DFT results

Q: What does r2SCAN+rVV10 with HSE06 band edges give for P6/mmm LaCu2(10-11) on Cmcm InPO4(011) (remark: this method failed a lab check: a barrier's change between two metals on one substrate)?
A: The Φ_Bn is 1.02 eV and the Φ_Bp is 3.51 eV.

Q: What does r2SCAN+rVV10 give for Fm-3m Yb(100) on Pnma CoB(210)?
A: The work of separation is 3.06 J m-2, the shortest nearest-neighbour distance across the interface is 2.60 Å and the CPD is -2.67 eV.

Q: What does r2SCAN+rVV10 give for I41/amd Mo2N(001) on F-43m NbFeSb(100) (remark: this method failed a lab check: work of separation)?
A: The work of separation is 3.15 J m-2.

Task: estimate the r2SCAN+rVV10 result for a cubic Ca2Ta2O7(110)/cubic Rb2PbCl6(110) junction.
Answer: work of separation 0.604 J m-2, shortest nearest-neighbour distance across the interface 2.81 Å and interfacial dipole shift -0.771 eV

Task: estimate the r2SCAN+rVV10 result for a cubic TiC(100)/orthorhombic Sr3SiO(010) junction.
Answer: shortest nearest-neighbour distance across the interface 1.98 Å and interfacial dipole shift 2.22 eV

Task: estimate the r2SCAN+rVV10 result for a hexagonal GdInO3(10-10)/cubic ScN(100) junction.
Answer: work of separation 1.13 J m-2, shortest nearest-neighbour distance across the interface 2.20 Å and interfacial dipole shift -0.190 eV

Task: estimate the r2SCAN+rVV10 with HSE06 band edges result for cubic Ta(110)/rhombohedral BaTiO3(11-20) (remark: this method failed a lab check: a barrier's change between two metals on one substrate).
Answer: Φ_Bn 0.245 eV and Φ_Bp 3.42 eV

Task: estimate the r2SCAN+rVV10 result for Ni6 Si1 Sn1 (P4/mmm).
Answer: DFT (r2SCAN+rVV10) work of adhesion to the copper (111) surface 3.65 J m-2, interface energy with Cu(111) (r2SCAN+rVV10) 0.28 J m-2 and wetting ratio W_ad/2γ with Cu(111) (r²SCAN+rVV10) 0.981

Measurements on AlAsO4 (P3121) find a density of 3.36 g/cm³ (trigonal, 293 K, X-ray density).
Task: estimate the r2SCAN meta-GGA result for quartz-type AlAsO4.
Answer: density ρ 3.34 g/cc, energy above the lowest-energy combination of other phases -91 meV/atom and cohesive energy 5.15 eV per atom

Q: What does r2SCAN+rVV10 with HSE06 band edges give for a film of tetragonal HgCdTe2(001) [zincblende (100)] on tetragonal Cu2CdSnTe4(001)?
A: The valence band step from Cu2CdSnTe4 to HgCdTe2 is 0.141 eV and the conduction band step from Cu2CdSnTe4 to HgCdTe2 is 0.0609 eV.

Q: What does r2SCAN+rVV10 with HSE06 band edges give for cubic LaRh2(111)/monoclinic InTaO4(010) (remark: this method failed a lab check: a barrier's change between two metals on one substrate)?
A: The Φ_Bn is 1.52 eV and the Φ_Bp is 3.83 eV.

Q: What does r2SCAN+rVV10 give for I41/amd YSi2(001) on Fm-3m PbTe(100) (remark: this method failed a lab check: work of separation)?
A: The work of separation is 0.486 J m-2.

Task: estimate the r2SCAN+rVV10 result for a cubic Si(110)/SiC(110) [F-43m] junction.
Answer: work of separation 3.45 J m-2, shortest nearest-neighbour distance across the interface 1.88 Å and interfacial dipole shift 0.140 eV

Q: What does r2SCAN+rVV10 give for a cubic Cs2SnCl6(110)/hexagonal NaO(10-10) junction?
A: The work of separation is 0.605 J m-2, the shortest nearest-neighbour distance across the interface is 2.51 Å and the interfacial dipole shift is 1.78 eV.

Task: estimate the dielectric-dependent PBE0 result for the interface between a-Ga0.8Ge0.2O1.6 and GaN (remark: a learned potential made the glass).
Answer: calculated dielectric film band gap (E_g) 4.82 eV

Q: What does r2SCAN+rVV10 give for a cubic Al(110)/tetragonal Si3Ge(112) [diamond structure (110)] junction (remark: this method failed a lab check: work of separation)?
A: The work of separation is 1.90 J m-2.